DFT results

With r2SCAN, we obtain for tetragonal K3(SeO4)F (I4/mcm) (remark: without LO-TO splitting) a highest Γ-point phonon frequency of 887 1/cm.